Relaxed structures from a DFT study of interstitial Cl in amorphous In2O3

They can include metastable forms and reference structures, such as a clean host or a free molecule. Learned potentials proposed many of the starting structures, and made any amorphous part.

A periodic cell (1 Cl, 72 In and 108 O atoms, charge -1), relaxed in r2SCAN:
181
Lattice="13.4625 0 0 0 13.4625 0 0 0 13.4625" pbc="T T T"
In 1.483 2.855 0.099
O 11.84 6.75 0.197
In 5.074 3.232 0.326
O 9.448 4.841 0.383
O 12.401 9.734 0.391
O 7.283 7.302 0.452
O 1.107 7.564 0.65
In 4.978 10.351 0.563
In 12.737 0.321 0.656
In 7.039 13.287 0.659
O 5.393 1.115 0.845
In 5.257 7.001 0.821
O 2.808 10.535 0.847
O 1.116 4.711 1.039
O 8.34 1.481 1.118
O 11.241 1.673 1.062
O 0.316 12.061 1.17
O 6.943 3.866 1.285
In 8.569 10.308 1.27
In 10.986 8.263 1.354
O 2.96 0.096 1.641
O 3.368 6.516 1.594
O 3.278 3.131 1.674
In 8.089 5.805 1.684
In 13.206 6.163 1.745
O 0.388 1.984 1.802
O 5.76 11.935 1.829
In 9.971 0.255 1.936
In 2.571 8.545 1.89
O 8.463 12.268 1.884
O 4.8 8.941 2.239
In 12.589 10.622 2.4
In 2.053 11.742 2.45
O 9.645 7.041 2.569
In 11.957 2.666 2.696
O 10.455 9.975 2.676
In 4.734 0.168 2.792
In 2.772 4.88 2.788
O 6.226 6.288 2.775
In 7.996 2.684 2.86
O 12.48 7.87 2.865
O 1.056 9.869 2.909
O 11.552 12.674 2.901
In 2.052 1.695 3.003
O 7.687 9.663 3.045
O 12.059 4.687 3.257
O 1.062 6.034 3.361
O 9.902 1.93 3.463
O 8.408 4.686 3.551
In 6.224 8.204 3.623
O 1.296 13.283 3.734
In 6.989 11.596 3.757
O 6.421 0.149 3.919
O 6.266 2.859 3.95
O 3.638 11.667 3.865
O 2.691 8.179 4.109
In 9.44 8.478 4.136
In 10.25 5.412 4.171
O 1.822 3.437 4.275
In 0.569 8.038 4.296
O 3.61 1.199 4.405
In 6.251 4.898 4.413
O 12.532 1.893 4.542
O 4.098 5.013 4.469
In 10.569 11.475 4.548
O 12.71 11.133 4.642
In 12.935 13.305 4.712
In 0.244 4.734 4.829
O 8.668 12.219 4.803
In 3.877 9.768 4.877
O 7.715 7.727 5.048
O 10.692 7.029 5.313
O 5.854 10.567 5.275
O 5.038 7.955 5.397
In 2.789 12.88 5.352
In 6.4 1.499 5.518
In 10.651 1.889 5.582
O 10.065 9.784 5.617
In 3.376 6.623 5.707
O 10.29 4.023 5.834
O 1.194 6.419 5.819
In 3.159 3.047 5.892
O 11.064 13.143 5.901
O 8.507 1.688 6.08
O 13.195 8.727 6.13
O 2.436 10.375 6.283
O 6.745 4.4 6.41
O 0.913 12.775 6.354
In 0.305 10.718 6.514
O 13.03 4.19 6.638
In 6.837 8.72 6.655
In 8.633 13.017 6.703
O 4.868 2.213 6.785
In 11.146 8.475 6.764
O 6.576 13.374 6.998
O 1.849 1.964 7.149
In 8.581 3.75 7.094
O 3.698 4.838 7.126
O 3.877 12.789 7.166
In 5.747 11.46 7.351
O 11.547 1.753 7.524
In 11.374 5.067 7.519
O 7.688 10.61 7.475
O 2.927 7.536 7.61
In 0.668 7.277 7.659
O 5.07 9.54 7.815
In 13.444 2.58 7.988
In 5.411 3.917 8.042
O 9.422 5.494 8.02
O 12.046 7.008 8.069
In 11.606 13.168 8.127
In 2.963 9.626 8.226
O 12.504 11.189 8.15
In 1.959 13.461 8.155
O 7.121 7.575 8.345
In 5.08 0.657 8.43
O 9.618 12.551 8.42
O 10.183 8.959 8.568
O 0.977 9.044 8.738
O 8.914 2.586 8.777
O 0.05 0.327 8.865
O 1.074 5.586 8.902
In 3.079 5.866 8.945
In 9.054 10.596 9.096
O 2.084 11.514 9.14
O 12.057 3.967 9.228
O 5.945 2.235 9.275
O 6.742 4.8 9.459
O 5.574 12.241 9.542
In 8.295 6.251 9.599
O 3.32 0.735 9.678
In 5.797 8.49 9.661
O 4.045 4.218 9.875
In 11.253 7.806 9.908
In 0.162 10.581 9.894
O 0.829 2.615 9.996
In 10.523 2.841 10.087
O 4.28 7.008 10.234
O 4.055 9.793 10.242
In 7.543 2.937 10.308
O 11.28 0.843 10.419
O 7.416 9.777 10.446
In 3.668 11.931 10.498
In 2.854 2.656 10.58
In 0.164 4.751 10.567
In 13.348 0.648 10.871
O 9.326 4.55 10.885
O 12.19 9.274 11.038
O 9.796 11.383 10.97
In 5.502 5.358 11.144
O 12.313 6.393 11.085
O 6.812 7.07 11.08
O 9.56 7.319 11.105
In 3.065 8.415 11.439
In 6.719 11.498 11.354
O 1.649 6.896 11.529
O 13.074 11.944 11.487
O 9.043 1.977 11.602
In 9.761 13.419 11.636
O 1.334 9.629 11.673
O 1.78 4.178 11.9
O 2.379 12.665 11.965
O 6.501 3.517 12.081
In 10.547 5.68 12.234
In 7.984 8.415 12.216
O 7.731 13.05 12.199
In 11.261 10.749 12.347
Cl 12.078 3.559 12.4
In 13.389 8.004 12.376
O 4.939 11.964 12.427
O 3.477 2.173 12.548
O 0.543 1.157 12.711
In 1.189 11.248 12.905
O 4.536 5.283 13.032
O 4.345 8.49 13.068
In 3.758 0.196 13.159
In 8.366 3.197 13.19
In 2.363 5.848 13.187
O 7.013 10.182 13.226
O 9.688 9.247 13.35
O 10.889 12.697 13.345

A periodic cell (1 Cl, 72 In and 108 O atoms, charge -1), relaxed in HSE06:
181
Lattice="13.4625 0 0 0 13.4625 0 0 0 13.4625" pbc="T T T"
In 1.474 2.866 0.082
O 11.842 6.765 0.202
In 5.07 3.238 0.317
O 9.424 4.857 0.364
O 7.259 7.274 0.44
O 12.361 9.755 0.405
In 12.745 0.333 0.62
In 4.98 10.351 0.576
O 1.098 7.578 0.665
In 7.055 13.299 0.669
O 5.4 1.115 0.839
In 5.244 7.016 0.823
O 2.814 10.54 0.869
O 1.112 4.72 1.017
O 8.352 1.494 1.117
O 11.267 1.661 1.092
O 0.323 12.083 1.143
O 6.937 3.866 1.276
In 8.557 10.309 1.281
In 10.989 8.267 1.37
O 2.979 0.088 1.641
O 3.362 6.521 1.583
O 3.282 3.155 1.669
In 8.091 5.818 1.686
In 13.223 6.169 1.74
O 0.411 1.997 1.785
O 5.775 11.939 1.836
In 9.979 0.264 1.944
In 2.56 8.558 1.887
O 8.485 12.277 1.864
O 4.809 8.918 2.221
In 12.567 10.667 2.376
In 2.037 11.746 2.454
O 9.635 7.058 2.575
In 11.982 2.659 2.705
O 10.456 9.962 2.69
In 4.741 0.155 2.784
In 8.023 2.708 2.839
In 2.787 4.891 2.789
O 6.249 6.293 2.798
O 12.474 7.812 2.882
O 1.011 9.887 2.881
O 11.537 12.649 2.897
In 2.067 1.708 2.983
O 7.667 9.677 3.047
O 12.065 4.665 3.283
O 1.072 6.01 3.361
O 9.901 1.924 3.462
O 8.436 4.692 3.531
In 6.208 8.208 3.631
O 1.294 13.305 3.716
In 6.981 11.586 3.788
O 3.592 11.654 3.887
O 6.382 0.118 3.959
O 6.322 2.849 3.961
O 2.663 8.215 4.087
In 9.425 8.474 4.146
In 10.266 5.405 4.176
O 1.846 3.437 4.29
In 0.558 8.039 4.286
O 3.609 1.203 4.376
In 6.251 4.88 4.406
O 4.115 5.062 4.45
O 12.522 1.867 4.532
O 12.714 11.144 4.64
In 10.57 11.464 4.551
In 12.943 13.296 4.698
In 0.267 4.735 4.837
O 8.665 12.192 4.824
In 3.853 9.779 4.906
O 7.689 7.786 5.064
O 10.646 7.02 5.327
O 5.827 10.585 5.297
In 2.795 12.926 5.338
O 5.007 7.981 5.39
In 6.42 1.49 5.523
In 10.65 1.879 5.575
O 10.093 9.768 5.606
In 3.368 6.631 5.696
O 10.286 4.012 5.845
O 1.195 6.433 5.814
In 3.142 3.024 5.918
O 11.081 13.132 5.872
O 8.518 1.663 6.098
O 13.196 8.723 6.129
O 2.42 10.32 6.321
O 0.938 12.766 6.334
O 6.758 4.391 6.404
In 0.317 10.714 6.478
O 13.027 4.198 6.636
In 6.815 8.734 6.675
In 8.622 13.007 6.71
O 4.871 2.208 6.76
In 11.15 8.461 6.761
O 6.575 13.368 7.016
O 1.829 1.944 7.141
In 8.589 3.753 7.1
O 3.7 4.813 7.116
O 3.866 12.798 7.155
In 5.74 11.463 7.367
O 11.576 1.716 7.489
In 11.372 5.064 7.529
O 7.674 10.608 7.506
O 2.935 7.512 7.603
In 0.673 7.276 7.662
O 5.068 9.548 7.835
In 13.433 2.573 7.975
In 5.417 3.912 8.026
O 9.425 5.486 8.037
O 12.048 7.003 8.068
O 12.564 11.18 8.132
In 11.637 13.132 8.057
In 2.964 9.596 8.244
In 1.949 13.441 8.158
In 5.063 0.658 8.426
O 7.122 7.59 8.357
O 9.664 12.514 8.374
O 10.226 8.983 8.573
O 8.916 2.616 8.789
O 1.008 8.996 8.798
O 0.041 0.311 8.865
O 1.085 5.607 8.921
In 3.087 5.853 8.932
In 9.063 10.591 9.101
O 2.098 11.505 9.149
O 5.966 2.232 9.227
O 12.042 3.953 9.221
O 6.728 4.803 9.459
In 8.286 6.247 9.6
O 5.556 12.251 9.553
O 3.308 0.755 9.657
In 5.802 8.488 9.675
O 4.038 4.208 9.867
In 11.26 7.808 9.914
In 0.183 10.566 9.892
O 0.822 2.62 9.972
In 10.501 2.864 10.117
O 4.275 7.004 10.225
O 4.054 9.781 10.25
In 7.525 2.94 10.3
O 11.262 0.892 10.467
In 0.15 4.743 10.549
O 7.415 9.788 10.464
In 3.672 11.918 10.5
In 2.835 2.659 10.578
In 13.313 0.655 10.854
O 9.325 4.554 10.904
O 12.204 9.266 11.049
O 9.821 11.398 10.959
In 5.489 5.365 11.137
O 12.311 6.388 11.084
O 6.81 7.072 11.077
O 9.558 7.316 11.091
In 3.066 8.415 11.447
In 6.71 11.488 11.379
O 13.096 11.937 11.468
O 8.991 1.975 11.603
O 1.658 6.91 11.566
In 9.756 13.427 11.645
O 1.341 9.632 11.702
O 1.762 4.178 11.887
O 2.411 12.662 11.973
O 6.485 3.523 12.069
In 10.546 5.694 12.237
In 7.978 8.404 12.23
O 7.744 13.016 12.22
In 11.277 10.762 12.333
Cl 12.063 3.575 12.401
In 13.397 8.002 12.384
O 4.943 11.96 12.436
O 3.465 2.171 12.547
O 0.529 1.177 12.679
In 1.209 11.264 12.898
O 4.53 5.287 13.023
O 4.341 8.5 13.066
In 3.773 0.2 13.162
In 8.345 3.219 13.174
In 2.366 5.842 13.187
O 7.004 10.166 13.24
O 10.916 12.714 13.317
O 9.662 9.235 13.373

A periodic cell (72 In and 108 O atoms), relaxed in r2SCAN:
180
Lattice="13.4625 0 0 0 13.4625 0 0 0 13.4625" pbc="T T T"
In 5.198 3.253 0.157
O 11.947 6.737 0.195
O 7.342 7.224 0.398
O 12.467 9.741 0.367
O 9.645 4.776 0.464
O 1.22 7.485 0.483
In 5.056 10.325 0.529
In 7.072 13.217 0.636
In 12.739 0.18 0.748
O 5.582 1.192 0.759
In 5.339 6.918 0.828
O 2.837 10.563 0.861
O 11.285 1.716 0.955
O 1.073 4.633 1.021
O 8.384 1.465 1.061
O 7.062 3.899 1.225
In 11.011 8.247 1.299
In 8.522 10.272 1.258
O 0.463 11.944 1.261
O 3.425 6.392 1.575
In 2.744 8.475 1.578
O 3.176 0.311 1.67
O 0.276 2.023 1.727
In 8.185 5.791 1.656
In 13.35 6.261 1.696
O 5.872 11.823 1.744
In 10 0.254 1.802
O 8.538 12.246 1.83
O 3.766 3.108 1.942
O 4.85 8.873 2.173
In 12.598 10.538 2.342
In 2.35 11.963 2.354
O 9.723 7.031 2.554
O 10.436 9.964 2.638
In 11.898 2.671 2.691
O 12.716 8.198 2.722
In 4.933 1.311 2.773
In 2.003 1.822 2.807
In 8.106 2.71 2.756
O 6.292 6.272 2.793
O 11.623 12.691 2.767
In 2.947 4.856 2.869
O 7.682 9.601 3.046
O 12.102 4.721 3.253
O 1.153 6.116 3.332
O 9.932 1.895 3.421
O 2.039 9.192 3.434
O 8.446 4.668 3.561
O 1.351 13.398 3.61
In 6.145 8.214 3.673
In 6.787 11.622 3.691
O 6.317 2.761 3.831
O 6.163 0.14 3.966
O 3.584 11.663 3.966
In 9.353 8.461 4.098
O 1.826 3.508 4.186
In 10.287 5.372 4.202
In 0.61 7.973 4.34
O 3.529 1.447 4.384
In 6.341 4.837 4.389
O 12.848 11.013 4.406
In 10.509 11.43 4.379
O 12.539 1.84 4.481
O 4.2 4.875 4.611
In 12.989 13.246 4.575
O 8.578 12.158 4.697
In 0.272 4.75 4.765
In 3.691 9.765 4.772
O 4.501 7.859 4.982
O 7.607 7.682 5.092
O 10.68 7.061 5.242
O 5.824 10.388 5.21
In 2.859 13.116 5.245
In 10.675 1.776 5.54
In 6.511 1.468 5.565
O 10.044 9.774 5.565
O 11.145 12.976 5.736
O 10.33 3.942 5.824
O 1.333 6.455 5.794
In 3.179 3.012 5.876
In 3.483 6.386 5.996
O 8.582 1.557 6.113
O 13.198 8.654 6.127
O 0.982 12.675 6.211
O 6.797 4.155 6.352
O 2.373 9.997 6.353
In 0.369 10.652 6.37
O 13.105 4.196 6.583
In 11.161 8.472 6.727
In 7.098 8.815 6.724
In 8.599 12.79 6.662
O 4.894 2.114 6.778
O 1.853 1.822 7.024
O 6.575 13.276 6.976
In 8.652 3.65 7.147
O 3.865 12.712 7.076
O 3.666 4.676 7.267
In 5.663 11.384 7.261
O 11.699 1.568 7.37
In 11.414 5.002 7.488
O 7.732 10.702 7.46
In 0.702 7.191 7.691
O 3.001 7.362 7.793
O 5.163 9.408 7.754
In 0.029 2.505 7.895
O 9.468 5.444 7.995
O 12.059 6.96 8.021
O 12.57 11.01 8.023
In 11.695 13.011 7.964
In 5.435 3.804 8.067
In 1.979 13.326 8.093
O 7.267 7.547 8.325
In 3.022 9.469 8.282
O 9.723 12.463 8.33
In 5.093 0.575 8.413
O 10.188 8.914 8.527
O 0.08 0.09 8.836
O 9.099 2.557 8.833
O 1.049 5.43 8.854
O 1.068 8.828 8.917
O 12.073 3.827 9.107
In 9.126 10.574 9.109
O 2.139 11.386 9.12
O 6.052 2.127 9.233
In 3.012 5.768 9.217
O 6.834 4.722 9.387
O 5.56 12.154 9.493
O 3.318 0.629 9.622
In 8.398 6.177 9.612
In 5.895 8.42 9.622
In 0.208 10.491 9.826
O 0.847 2.446 9.92
In 11.282 7.764 9.871
O 4.087 4.122 9.954
O 4.155 9.731 10.243
In 7.637 2.839 10.271
In 10.66 2.818 10.282
O 4.421 6.946 10.251
O 7.496 9.746 10.388
O 11.325 0.8 10.452
In 0.078 4.597 10.494
In 3.673 11.901 10.509
In 2.836 2.542 10.637
In 13.366 0.5 10.822
O 9.89 11.345 10.939
O 9.404 4.484 10.985
O 12.428 6.395 11.023
O 6.924 7.017 11.039
O 12.245 9.222 10.998
In 5.626 5.303 11.094
O 9.667 7.228 11.112
In 6.727 11.44 11.301
O 1.861 6.712 11.415
In 3.162 8.331 11.413
O 13.144 11.823 11.455
O 9.088 1.902 11.621
In 9.809 13.363 11.627
O 1.429 9.53 11.694
O 1.66 3.999 11.896
O 6.663 3.569 12.018
O 12.15 3.781 12.01
O 2.408 12.664 12.013
In 0.054 7.889 12.205
In 8.096 8.348 12.176
O 7.783 12.95 12.173
In 10.786 5.508 12.26
In 11.318 10.689 12.314
O 3.855 2.125 12.37
O 4.968 11.934 12.404
O 0.382 1.082 12.695
In 1.224 11.182 12.886
O 4.601 5.26 12.972
In 8.508 3.227 13.135
In 2.426 5.606 13.124
O 7.041 10.063 13.137
In 3.846 0.237 13.154
O 4.235 8.425 13.182
In 0.264 3.087 13.267
O 9.726 9.239 13.345
O 10.951 12.638 13.336
